Calculated properties

| crystal | space group | system | method | surface energy [J/m²] |
|---|---|---|---|---|
| YTh2Si2 | P4/mbm | (100) surface | r2SCAN | 1.34 |
| RbHCl2 | I4/mcm | (312) surface | r2SCAN | 0.16 |
| (105) Sc3Ag4Al4 surface | Immm, no. 71 | - | r2SCAN | 1.27 |
| (210) half-Heusler YNiSb surface | - | treated as non-magnetic | r2SCAN | 1.42 |
| alacranite (As8S9) | P2/c, no. 13 | (110) surface plane | r²SCAN+rVV10 | 0.15 |
| (107) Cu2Au5 surface | I4/mmm, no. 139 | - | r2SCAN | 1.01 |
| Li2Sc(HPO4)(PO4) | P21, no. 4 | (101) surface plane | r2SCAN | 0.73 |
| (101) Re2Be surface | I4/mcm, no. 140 | - | r2SCAN | 3.82 |